ordered MoS0.5SeTe0.5 (Cm), -1.2% uniaxial strain parallel to [001] by r2SCAN+D3(BJ) → calculated energy band gap 0.6 eV
ordered Ba0.5Ca0.5AuSi (Pmm2), -4.5% uniaxial strain parallel to [001] by PBEsol → distance from calcium to the furthest atom in its first coordination sphere 3.416 angstrom, average transverse strain 1.901 %